Simulation summary

r²SCAN run on Co4 Ga1 (space group #87) finished: volume = 11.4 Å³ per atom